First-principles data

DFT-r2SCAN gives MgPt6Bi (P4/mmm) a mean interband ε″ (800–2500 nm) of 36.
DFT-r2SCAN gives Hf2ZrNbN (P4/mmm) an electron occupation of the 2p subshell per nitrogen atom of 4.1 and a band center ε_2p − E_F of occupied N states of -4.97 eV.
DFT-HSE06 gives La3BiNTe (P2_1/m, No. 11) a computed band gap in the presence of spin-orbit coupling of 0.00 eV.
DFT-r2SCAN gives LaMgSn (P4/nmm, No. 129) a V_zz(La) of 4.47 ×10²¹ V/m², a η of the EFG at La of 0.00, a La NQCC (absolute value) of 22.2 MHz, a highest NQR transition frequency for La of 4.77 MHz, a V_zz(Mg) of -0.55 ×10²¹ V/m² and a η of the EFG at Mg of 0.00.
DFT-r2SCAN gives RbCu3S2 (C2/m) a linear pressure coefficient of E_g of 40.3 meV/GPa, a computed V(dE_g/dV) of -1.94 eV, a computed slope of the minimum direct gap vs. ln(V/V_0) of -1.46 eV and an inverse volume compressibility of 48.1 GPa.
DFT-HSE06 gives LiCl2 (P-1, No. 2) a computed energy band gap of 4.16 eV.
DFT-r2SCAN predicts that Sc3HfAs4 (Cmmm, No. 65) has an ε′(633 nm) of 9.7 and an imaginary relative permittivity (2nk) at 633 nm of 10.
r2SCAN+rVV10 predicts that LiZn2GaCl6 (C2/c, No. 15) has a V_zz(Li) of -0.089 ×10²¹ V/m², a η of the EFG at Li of 0.01, a Li NQCC (absolute value) of 0.086 MHz, a highest NQR transition frequency for Li of 0.043 MHz, a V_zz(Zn) of -1.89 ×10²¹ V/m² and a η of the EFG at Zn of 0.99.
r2SCAN shifted to the HSE06 gap predicts that CaS (P6_3/mmc, No. 194) has a RI at 589 nm (polarization ⊥ c) of 2.17 and a n_c(589 nm) of 2.20.
r2SCAN+U gives CaZnVF6 (P-31c, No. 163) an elastic stiffness constant C11 of 129 GPa, an elastic stiffness constant C12 of 73.1 GPa, an elastic stiffness constant C13 of 67.6 GPa, an elastic stiffness constant C33 of 84.6 GPa, an elastic stiffness constant C44 of 44.0 GPa and an elastic stiffness constant C15 of 6.6 GPa.
DFT-r2SCAN predicts that NaGaTeO5 (C2/c, No. 15) has a mean atomic volume of 12.4 Å3/atom.
DFT-r2SCAN gives Hf4ZnAl (C2/m) a computed band gap in the presence of spin-orbit coupling of 0.00 eV.